Computed values

With RPBE at r2SCAN's lattice, we obtain for a vacancy of S next to interstitial H in zinc-blende ZnS (F-43m) (charge +1, C2v symmetry, local vibrational mode: the highest of 3, an asymmetric Zn-H-Zn stretch) (remark: rough, as the stretch pulls hard on its neighbours) a vibrational wavenumber in the harmonic approximation using a cell with 64 sites and a single k point of 1158 1/cm.
Calculations on the band of the Si-O stretch of OH bonded to Si (mixed with the bend of OH bonded to Si; motion of the slab's own bonds; the higher in wavenumber of 2 such; one mode per cell) at the reacting site before the step O-SiMe3* + SiH(NMe2)3 → O-SiH(NMe2)2* + SiMe3(NMe2) (earlier: SiMe3(NMe2) binds at O-H and loses NMe2 as HNMe2) on α-cristobalite SiO2(101) with 4.9 single silanols per nm² (1.6 nm² cell) with rev-vdW-DF2 (remark: such values missed their lab check in r2SCAN+rVV10) yield a harm. freq. of 928 1/cm.
Calculations on the complex formed by Y on the Al site and a native N interstitial in wurtzite AlN (charge -1, Cs symmetry, local vibrational mode: the highest of 2) with HSE06 at r2SCAN's lattice yield a harm. freq. of 1175 1/cm.
Calculations on the band of the bend of CH bonded to two C and Rh (mixed with the in-plane vibration of H bonded to three Rh; the 6th highest in wavenumber of 6 such; 5 modes per cell) at the reacting site before the step C5H5* + H* → CpH (earlier: CpH dissociates at a bond to H) on clean Rh(111) (1.0 nm² per periodic cell) with DFT (PBEsol) (remark: such values missed their lab check in r2SCAN+rVV10) yield a harmonic freq. (intensity-weighted avg.) of 782 1/cm.
With DFT (PBEsol), we obtain for the band of the Ge-Cl stretch of Cl bonded to Ge (9 modes per cell) on (111) face of germanium with one chlorine atom chemisorbed on each outermost atom (1.2 nm² per periodic cell) a harmonic freq. (intensity-weighted avg.) of 425 1/cm.
With r2SCAN+rVV10, we obtain for the band of the N-C stretch of CH3 bonded to N (mixed with the C-C stretch of CH3 bonded to C; the 3rd highest in wavenumber of 3 such; 2 modes per cell) at the reacting site after the step N-H* + Hf(NEtMe)4 → N-Hf(NEtMe)3* + HNEtMe on (0001) surface of β-Si3N4 bearing 6.0 NH2 and 6.0 NH per square nanometer (1.5 nm² per periodic cell) (remark: such values missed their lab check in r2SCAN+rVV10; the product may have lower forms) a harmonic freq. (intensity-weighted avg.) of 1000 1/cm.
Calculations on the complex formed by Si on the Ga site and Zn on the Ga site in wurtzite GaN (#186) (charge 0, C1 symmetry, local vibrational mode: the 4th highest of 8, mainly a stretch of N-Si) with DFT (r2SCAN) (remark: may lie within the host's longitudinal optical band) yield a harm. freq. of 758 1/cm and a harmonic vibrational frequency with silicon-30 substituted for the defect's silicon-28 atom of 753 1/cm.
Calculations on Mg on Zn's site next to Si on Zn's site in wurtzite ZnO (P63mc) (charge +2, Cs symmetry, local vibrational mode: the 6th highest of 9 found about its light atoms, mainly a stretch of O-Mg, in a phonon gap) with DFT (r2SCAN) (remark: its lab check passed, but had no case like this; further local modes may be missing) yield a harm. freq. of 346 1/cm, a harmonic vibrational frequency with silicon-30 substituted for the defect's silicon-28 atom of 346 1/cm and an ω_harm (²⁶Mg substituted for ²⁴Mg at the defect Mg) of 342 1/cm.
With PBEsol at r2SCAN's lattice, we obtain for the complex formed by Al on the Ge site and N on the O site in quartz-type GeO2 (charge +1, C1 symmetry, local vibrational mode: the highest of 5 found about its light atoms, mainly a stretch of O-N) (remark: its lab check passed, but had no case like this) a harm. freq. of 1186 1/cm.
Calculations on the complex formed by C on the As site and the As vacancy in zinc-blende AlAs (#216) (charge 0, Cs symmetry, local vibrational mode: the highest of 11 found about its light atoms, mainly a stretch of Al-C) with PBEsol at r2SCAN's lattice (remark: the defect has a further local mode, which wasn't calculated) yield a vibrational wavenumber in the harmonic approximation using a cell with 64 sites and a single k point of 687 1/cm.
With r2SCAN+rVV10, we obtain for the band of the rock of NH2 bonded to two Mo (mixed with the twist of NH2 bonded to two Mo; the lower in wavenumber of 2 such; one mode per cell) at the reacting site after the step NH3 → NH2* + H* (NH3 dissociates at a bond to H) on Mo(110) bearing 0.5 ML O at threefold hollow sites in a (2×1) arrangement (1.1 nm² per periodic cell) (remark: such values missed their lab check in r2SCAN+rVV10; the product may have lower forms) a harm. freq. of 663 1/cm and a ν̃_harm with H replaced by ²H of 483 1/cm.
With RPBE at r2SCAN's lattice, we obtain for the complex formed by N on the O site and N on the O site in β-Ga2O3 (charge +2, at a 3-fold site of O, Ci symmetry, local vibrational mode: the only one, mainly a stretch of N-N) (remark: its lab check passed, but had no case like this) a harm. freq. of 1522 1/cm.
With r2SCAN+rVV10, we obtain for the band of the torsion of OH bonded to Ga (one mode per cell) at the reacting site before the step O-H* + Si2Cl6 → O-Si(SiCl3)Cl2* + HCl (SiCl3 = trichlorosilyl) on a-InGaZnO4 with 6.9 surface OH sites per nm² (1.2 nm² per periodic cell) (remark: such values missed their lab check in r2SCAN+rVV10; one small patch, and a learned potential made the glass) a harm. freq. of 521 1/cm and a ν̃_harm with H replaced by ²H of 376 1/cm.
Calculations on the complex formed by C on the O site and Y on the Hf site in baddeleyite-type HfO2 (charge +2, at a 3-fold site of O, C1 symmetry, local vibrational mode: the highest of 2, mainly a stretch of O-C) with HSE06 at r2SCAN's lattice (remark: its lab check passed, but had no case like this) yield a harm. freq. of 1126 1/cm.
Calculations on the band of the Si-Cl stretch of Cl bonded to Si (the higher in wavenumber of 2 such; one mode per cell) on Si(100)-(2×1):Cl with one Cl bonded to each Si of every dimer (1.2 nm² per periodic cell) with r2SCAN+rVV10 yield a harm. freq. of 589 1/cm.
Calculations on the band of the umbrella of CH3 bonded to Al (2 modes per cell) at the reacting site after the step O-SiMe3* + AlMe3 → O-AlMe2* + SiMe4 (earlier: SiMe3(NMe2) binds at O-H and loses NMe2 as HNMe2) on (0001)-oriented α-Al2O3 with a hydroxylated surface (15.3 bridging OH sites/nm²) (1.4 nm² per periodic cell) with DFT (PBEsol) (remark: such values missed their lab check in r2SCAN+rVV10; the product may have lower forms) yield a harmonic freq. (intensity-weighted avg.) of 1160 1/cm.
Calculations on the complex formed by Si on the Y site and the O vacancy in bixbyite Y2O3 (charge +3, C1 symmetry, local vibrational mode: the 3rd highest of 4, mainly a stretch of O-Si) with HSE06 at r2SCAN's lattice (remark: its lab check passed, but had no case like this) yield a harm. freq. of 772 1/cm.
Calculations on the band of the in-plane vibration of H bonded to three Ir (the 2nd highest in wavenumber of 3 such; one mode per cell) at the reacting site after the step SiH3* → SiH2* + H* (earlier: SiH4 dissociates at its bond to H) on clean Ir(111) (1.0 nm² per periodic cell) with rev-vdW-DF2 (remark: such values missed their lab check in r2SCAN+rVV10; one H had left the Si atom beforehand, which the equation doesn't show; the product may have lower forms) yield a harm. freq. of 416 1/cm.
Calculations on the complex formed by S on the As site and the Ga vacancy in zinc-blende GaAs (charge 0, C3v symmetry, local vibrational mode: the only one, 2-fold degenerate) with HSE06 at r2SCAN's lattice (remark: the ground state's spin is unsure; another spin is lower in r2SCAN; may lie within the host's longitudinal optical band) yield a vibrational wavenumber in the harmonic approximation using a cell with 64 sites and a single k point of 305 1/cm.
Calculations on the complex formed by Si on the In site and a native O interstitial in bixbyite In2O3 (#206) (charge +1, C1 symmetry, local vibrational mode: the 2nd highest of 5 found about its light atoms, mainly a stretch of O-Si) with DFT (r2SCAN) (remark: its lab check passed, but had no case like this) yield a harm. freq. of 790 1/cm, a harmonic vibrational frequency with silicon-30 substituted for the defect's silicon-28 atom of 784 1/cm and a ¹⁸O-labelled mode wavenumber in the harmonic approximation (label replacing one ¹⁶O at 1.70 Å from the Si of the defect) of 762 1/cm.
Calculations on the complex formed by C on the As site and C on the As site in CuAu-I ordered GaInAs2 (#115) (In and Ga in alternate (001) planes (the real alloy is mostly random), charge +2, C1 symmetry, local vibrational mode: the 3rd highest of 4 found about its light atoms) with HSE06 at r2SCAN's lattice yield a vibrational wavenumber in the harmonic approximation using a cell with 64 sites and a single k point of 308 1/cm.